* Ta₂C in P3̄m1, no. 164, Cl interstitial defect (Clᵢ), Cl_C plus the kicked-out C atom, p_HCl = p_H₂ = 1 bar, competing compounds not considered: r²SCAN+rVV10 on rescaled r²SCAN geometries (remark: not checked against measurements; the lowest interstitial has a host atom off its site, which may take a high barrier to reach; in the undisturbed crystal it would dissolve less, bind to vacancies more strongly and perhaps move faster) log₁₀ ceq (dissolved Cl atoms per host atom, T = 100 °C) -78.7, log₁₀ ceq (dissolved Cl atoms per host atom, T = 400 °C) -45.8, log₁₀ ceq (dissolved Cl atoms per host atom, T = 800 °C) -30.4
* c-BN, P hopping between interstitial positions, path: the lowest for long-range travel, charge +1: PBEsol (remark: a rival form or path lies close; not checked against measurements) migration volume (positive if pressure raises the barrier) 1.3 Å³, dE_m/dε for in-plane biaxial strain, (001) plane (ε > 0 in tension, min. over orientations) -170 meV/%, dE_m/dε for in-plane biaxial strain, (001) plane (ε > 0 in tension, max. over orientations) 199 meV/%, smallest signed change in migration barrier per unit tensile strain over all orientations, uniaxial stress along [110] -86 meV/%, maximum strain derivative of the migration barrier over orientations, uniaxial stress along [110] (tensile strain positive) 207 meV/%
* Ti₅Si₃ in P6₃/mcm, no. 193, fluorine trapped by the silicon vacancy, F coordinated by 3 Ti: r²SCAN closest F-Ti contact 2.07 Å, F offset from the closest perfect-lattice Si position (a vacancy) 1.01 Å
* reaction Ni(CH2CHCH2)(Cp)* → Ni(CH2CHCH2)* + (Cp)* on Si-terminated NiSi2(111) precovered with 2.6 N(CH3)2 per nm², slab area 1.15 × 10⁻¹⁴ cm² per cell: rev-vdW-DF2 (remark: this method missed its lab check on clean surfaces' barriers) activation barrier relative to the adsorbed reactant 0.54 eV, ETS − E(gas-phase reactant) -0.74 eV
* N₂H₄* → NH₂NH* + H* on EtCp-precovered Ir(111) (1.2 EtCp/nm²), slab area 1.61 × 10⁻¹⁴ cm² per cell: rev-vdW-DF2 (remark: not checked against measurements) ΔE of reaction with adsorbates at infinite separation -0.12 eV
* hexagonal La₂O₃, Au substituting for La (Au_La): DD-RSH-CAM nearest-neighbour Au–O distance, charge state 0 1.96 Å, gold displacement from the lattice site in the 0 charge state 1.10 Å, nearest-neighbour Au–O distance, charge state -2 2.01 Å, gold displacement from the lattice site in the -2 charge state 1.07 Å, nearest-neighbour Au–O distance, charge state -4 3.01 Å, gold displacement from the lattice site in the -4 charge state 1.00 Å
* rearranged form of amorphous Al2O3 with F, one impact of a neutral 50 eV Ar atom, incident along the normal, aimed at a point 0.1 Å from the highest Al atom, on a line that passes 0.84 Å from F 1.3 Å above the top and 0.10 Å from Al at the top, slab at 0 K: r²SCAN+rVV10 on r²SCAN geometries (remark: not checked against measurements; one trajectory, not a mean; a learned potential made the glass) residual energy change ΔE (relaxed slab and departed species at rest minus unperturbed slab and free projectile) 1.76 eV
* GaN(0001), with OH on three in four of the top Ga atoms and H2O on the rest, etch step *Ga + *OH + HF(g) + HF(g) → *Ga-F + HF(g) + H2O(g) (HF turning OH into H2O, with a second HF as the proton's relay), 1.05 nm² cell: rev-vdW-DF2//r²SCAN+rVV10 (remark: not checked against measurements; a higher saddle may lie on the way; the polar slab has an unscreened field; the saddle covers only a later part of the step; the saddle covers only part of the step; the saddle may be that of another motion; the surface is metastable, as it has a lower form) reverse reaction barrier with an intermediate as the initial state 0.45 eV